{"formula": "iridium (Ir)", "sg": "Fm-3m", "case": "V randomly substituted for Ir, c = 12.0/100 per lattice site", "xc": "PBEsol", "density of states at the Fermi level [states/(eV atom)]": 0.85}
{"formula": "ScAl", "sg": "Pm-3m", "case": "free-standing 3.02 nm thick (111) film, 31 atomic layers, both faces Al-terminated", "xc": "PBEsol on rescaled r2SCAN geometries", "density of states at the Fermi level [states/(eV atom)]": 0.431}